The (10-10) surface of Sc2AsSe in P63/mmc was studied in r²SCAN, where its work function equals 3.66 eV.

Within HSE, ferroelectric lithium metatantalate is found to have a static dielectric constant ε0 of 37.9. Experimentally, it has a static permittivity of 45 (single crystal).

SrSmFeO4 in I4mm, tetragonal was studied in HSE06 with independent particles, at long wavelengths, where its HSE06 independent-particle birefringence in the long-wavelength limit equals 0.000 and its n(0) (HSE06, IPA) equals 2.04.

Within phonons at Γ and the response to a field (r²SCAN+D4), ordered Bi2Te1.5S1.5 in R3m, rhombohedral is found to have a static dielectric constant used in AMSET of 67.5 and an effective polar-optical-phonon (POP) energy of 23 meV.